Simulation summary

Formula	Symmetry	Case	Theory	Result
Ta$_{2}$Nb$_{5}$	R-3m	(10-11) surface plane, 7.9 Å thin film	vdW-DF-C09	density of states within about 0.2 eV of the Fermi energy 1.285 states/eV per atom
Hf5MoRu4	P4/mmm	(101) surface, 6.3 Å film	r²SCAN	density of states within about 0.2 eV of the Fermi energy 0.624 states/eV per atom
Ti$_{4}$Nb$_{2}$Mo	P-1	(001) surface plane, 12.1 Å thin film	HSE	density of states within about 0.2 eV of the Fermi energy 0.956 states/eV per atom
Fe3Ga2	R-3m	-	r²SCAN	density of states within about 0.2 eV of the Fermi energy 0.493 states/eV per atom; spin polarization ratio near the Fermi energy -31.75 %; maximum local spin moment 2.421 μB
Ti$_{2}$NbSi$_{6}$	C222	(001) surface plane, 19.7 Å thin film	r2SCAN+D3(BJ)	density of states within about 0.2 eV of the Fermi energy 0.401 states/eV per atom
SrLa$_{4}$Pt$_{4}$	I4/m	(100) surface plane, 14.3 Å thin film	GGA-PBEsol	density of states within about 0.2 eV of the Fermi energy 0.619 states/eV per atom
SrCaAg$_{3}$	Cmcm	(001) surface plane, 9.3 Å thin film	r2SCAN+SOC	density of states within about 0.2 eV of the Fermi energy 0.479 states/eV per atom
IrB	P4/nmm	-	r2SCAN+SOC	density of states within about 0.2 eV of the Fermi energy 0.295 states/eV per atom; mean Fermi velocity ⟨v$_{F}$⟩ 5.489 10⁵ m/s
BaVS$_{3}$	Cmc2$_{1}$	(110) surface plane, 23.0 Å thin film	GGA-PBEsol	density of states within about 0.2 eV of the Fermi energy 0.610 states/eV per atom; spin polarization ratio near the Fermi energy 77.51 %; maximum local spin moment 0.546 μB
TaIrSi	Pnma	(110) surface plane, 9.7 Å thin film	GGA-PBEsol	density of states within about 0.2 eV of the Fermi energy 0.610 states/eV per atom
AlB2	P6/mmm	-	LDA	density of states within about 0.2 eV of the Fermi energy 0.124 states/eV per atom
ZrIrAs	P-6m2	(11-20) surface plane, 8.7 Å thin film	GGA-PBEsol	density of states within about 0.2 eV of the Fermi energy 0.554 states/eV per atom